DFT results

OH-terminated α-cristobalite SiO₂(101) with 4.9 single Si-OH groups per nm², band of the Si-O stretch of OH bonded to Si (mixed with the motion of the slab's own bonds; the higher in wavenumber of 2 such; one mode per cell) at the reacting site before the step O-HfCl3* + H2O2 → O-HfCl2(OOH)* + HCl (earlier: HfCl4 binds at O-H and loses Cl as HCl), simulation cell of 1.6 nm² by DFT (PBEsol) (remark: not checked against measurements; rough, from few k-points) => IR band intensity per simulation cell (sum over both field directions parallel to the surface) 140 km/mol